Calculated properties

[r²SCAN + spin-orbit coupling] Cs2CaCl3F (Immm): SOC-induced valence-band spin splitting = 0.00 meV, k-linear spin-splitting coefficient of the valence band = 0.00 eV Å, spin splitting Δ_CB = 0.00 meV, coefficient α of the linear-in-k spin splitting in the conduction band = 0.00 eV Å
[r²SCAN + spin-orbit coupling] Na4MoO5 (I4): SOC-induced valence-band spin splitting = 0.00 meV, spin splitting Δ_CB = 47 meV